DFT results

Q: What does optB86b-vdW give for orthorhombic CaS₃ (No. 25) (at 1 GPa)?
A: The mean Fermi velocity is 13.21 10⁵ m/s.

Task: estimate the LDA result for tetragonal LaSn₂Pb (No. 123) (remark: doubtful).
Answer: mean Fermi velocity 5.289 10⁵ m/s